1. double perovskite ReSr2LiO6 (Fm-3m, #225): DFT (PBEsol) (remark: doubtful: the pseudopotential, basis or grid may have caused an error) mean electron effective mass 0.86 electron masses